crystal; case; method; remark; ¹⁷O isotropic hyperfine coupling constant [MHz]; smallest-magnitude principal value of the ¹⁷O hyperfine tensor [MHz]; intermediate-magnitude ¹⁷O A-tensor principal component [MHz]; largest-magnitude principal value of the ¹⁷O hyperfine tensor [MHz]
InGaZnO4 in the amorphous state; "O atom (neighbours Ga at 1.82 Å (which has 4 O), Zn at 1.95 Å (4 O), Zn at 1.97 Å (4 O); 5.86 Å from the defect) at an O vacancy (charge +1; the missing O was bonded to 2 Ga and 1 Zn; nearest metals Ga at 1.1 Å, Zn at 2.1 Å, Ga at 2.8 Å, Ga at 3.0 Å and Ga at 3.2 Å)"; r²SCAN; "not checked against measurements; a learned potential made the glass; this form is never the stable one in HSE06"; -52.8; -44.3; -44.4; -69.9